* Sc2LuAlO6 (P-6m2): MACE-MPA-0+D3(BJ) (machine-learned potential) shear modulus (Hill average) 67.34 GPa, Young's modulus (Hill average) 178.2 GPa, elastic constant C11 258.6 GPa, elastic constant C12 167.3 GPa, elastic constant C13 107.2 GPa, elastic constant C33 242.7 GPa
* NbOsO4 (Cmmm): MACE-MPA-0 (machine-learned potential) shear modulus (Hill average) 40.79 GPa, Young's modulus (Hill average) 115.1 GPa, Poisson's ratio (Hill average) 0.411, longitudinal speed of sound in a polycrystal 5.712 km/s, transverse speed of sound in a polycrystal 2.223 km/s, elastic Debye temperature 331.1 K
* Cu2NCl (C2): PET-OMat-S (machine-learned potential) shear modulus (Hill average) 9.32 GPa, Young's modulus (Hill average) 26.91 GPa, Poisson's ratio (Hill average) 0.445, longitudinal speed of sound in a polycrystal 4.347 km/s, transverse speed of sound in a polycrystal 1.373 km/s, elastic Debye temperature 189.5 K
* Hg5S3Se2 (I-4m2): LDA shear modulus (Hill average) 15.29 GPa, Young's modulus (Hill average) 42.37 GPa, elastic constant C11 89.22 GPa, elastic constant C12 40.52 GPa, elastic constant C13 56.19 GPa, elastic constant C33 71.31 GPa
* CdZnSe2 (P3m1): Stillinger-Weber (force field) shear modulus (Hill average) 30.02 GPa, Young's modulus (Hill average) 77.23 GPa, elastic constant C11 112.2 GPa, elastic constant C12 43.30 GPa, elastic constant C13 34.57 GPa, elastic constant C33 95.83 GPa
* Y3InO (Pm-3m): MACE-MPA-0 (machine-learned potential) shear modulus (Hill average) 46.38 GPa, Young's modulus (Hill average) 114.2 GPa, elastic constant C11 126.9 GPa, elastic constant C12 42.62 GPa, elastic constant C44 49.43 GPa, Poisson's ratio (Hill average) 0.231
* CaZnFe4O8 (R3m): rigid-ion Morse (force field) shear modulus (Hill average) 63.04 GPa, Young's modulus (Hill average) 169.5 GPa, elastic constant C11 278.2 GPa, elastic constant C12 130.5 GPa, elastic constant C13 130.2 GPa, elastic constant C33 292.5 GPa
* GeSi7C8 (R3m): SevenNet-l3i5 (machine-learned potential) shear modulus (Hill average) 124.9 GPa, Young's modulus (Hill average) 311.5 GPa, elastic constant C11 389.0 GPa, elastic constant C12 143.7 GPa, elastic constant C13 85.07 GPa, elastic constant C33 441.6 GPa